1. L12 Fe3Ga in Pm-3m: r2SCAN magnetization M 1.82 μB per atom
2. CeIrSb in Pnma: PBEsol magnetization M 0.00 μB per atom
3. ThURh₂Pt₂ in P4/nmm: r2SCAN magnetization M 0.00 μB per atom
4. AgV₂SbO₈ in C2/m: LDA magnetization M 0.00 μB per atom
5. Ti₂AlN in P6₃/mmc: r²SCAN+rVV10 magnetization M 0.00 μB per atom
6. ScHf₁₀N₁₂ in P3̄1m: r2SCAN magnetization M 0.00 μB per atom
7. CrB-type calcium monosilicide in Cmcm: r2SCAN magnetization M 0.00 μB per atom
8. 3R-copper indium oxide: r2SCAN magnetization M 0.00 μB per atom
9. ScPd₂Sb in Fm3̄m: r2SCAN magnetization M 0.00 μB per atom
10. ScTaN₂ in P6₃/mmc: PBE magnetization M 0.00 μB per atom
11. Th₂As₃Se in P4/nmm: r2SCAN magnetization M 0.00 μB per atom
12. LaPtGe in I41md: PBE magnetization M 0.00 μB per atom